Within transition-state theory on HSE06-D3(BJ)//r²SCAN+rVV10, tricarbonyl(1,3-cyclohexadiene)ruthenium adsorbed on a full inhibitor layer of trimethoxy(propyl)silane (bound by Si(nPr)(OMe)3 + H* → SiC5H13O2* + CH4O; 2.8 per nm²), less one molecule per cell, on amorphous SiO2 surface bearing 4.1 OH groups per nm² (1.45 nm² cell) (remark: not checked against measurements; one patch of a glass that a learned potential made; the slab has a lower form; with estimated vibrations) is found to have an Arrhenius Ea for molecular desorption at 250 °C of 0.65 eV, a 150 °C rate constant for desorption as the intact molecule, as log10(k/s⁻¹) of 10.3, a 250 °C rate constant for desorption as the intact molecule, as log10(k/s⁻¹) of 11.8 and a 350 °C rate constant for desorption as the intact molecule, as log10(k/s⁻¹) of 12.8.